According to PBEsol, Reuss's bound at 300 K, CsCl-type ScAl has a PBEsol-calculated K_Reuss at 300 K of 77 GPa. At the r²SCAN level, melilite-type Na2LiBe2F7 shows a net magnetization of 0.00 μB per atom. At the phonons alone in r2SCAN, at 300 K level, MgNiAs (space group P4/nmm) shows an electron MFP at 300 K from r²SCAN of 4.7 nm. According to r2SCAN+rVV10, TlBiF4 (space group P4/mmm) has a mass per unit volume of 7.83 g/cc, an E_compound − E_competing phases of 49 meV atom⁻¹ and a cohesive energy (E_coh) of 3.79 eV atom⁻¹. According to r²SCAN, Ca2PtI2 (space group R-3m) has a net magnetization of 0.00 μB per atom. At the PBEsol level, Ti3O4 (space group I4/mmm) shows an E_form of -2.91 eV atom⁻¹. At the r²SCAN level, Ca3UO6 (space group P2_1/c) shows a shear modulus of 53 GPa and a Young's modulus E of 137 GPa. According to r²SCAN, YbPd2 (space group Fd-3m) has a mass per unit volume of 11.55 g/cc, an E_compound − E_competing phases of 0 meV atom⁻¹, a cohesive energy (E_coh) of 4.20 eV atom⁻¹ and a DOS(EF) of 1.54 per eV per atom. At the r2SCAN+rVV10 level, CsCuF4 (space group I4/mcm) shows a mass per unit volume of 4.06 g/cc, an E_compound − E_competing phases of 85 meV atom⁻¹ and a cohesive energy (E_coh) of 3.57 eV atom⁻¹. At the PBEsol level, NbP3 (space group Pnma) shows a net magnetization of 0.00 μB per atom. According to r2SCAN+rVV10, MgHfNi2Bi2 (space group P-4m2) has an average volume per atom of 19.7 Å^3/atom. At the r2SCAN+rVV10 level, SnICl (space group Pnma) shows a largest principal effective mass of holes of 1.954 mₑ, an energy separation between the highest and second-highest valence bands at the VBM k-point of 0.00 eV and a limited electron density-of-states effective mass of 1.29 mₑ. At the r2SCAN+rVV10 level, TaNCl2 (space group Imm2) shows a static dielectric constant of 37.2. At the r2SCAN+rVV10 level, Hg2GeTe4 (space group I-4) shows a frequency of the lowest Γ-point optical mode of 32 cm⁻¹ and a maximum zone-center phonon frequency with LO-TO splitting of 238 cm⁻¹. At the PBEsol, of the electrons alone level, Ga2S3 (space group C2) shows a refractive index n of 2.586 and a n_max − n_min of 0.054. In experiments on Ga2S3 (β, monoclinic, Cc), the size of the birefringence is 0.0239 (single crystal). According to r²SCAN, TeI4F2 (space group I4/mmm) has a minimum plasma energy over polarizations of 0.22 eV, a solar absorptance of a flat surface of 46 %, a plasmonic quality factor −ε1/ε2 at 633 nm of 0.00, an optical reflectance for 633 nm light of 58 % and a light transmittance τv of a layer of thickness 10 nm under daylight illumination of 39 %.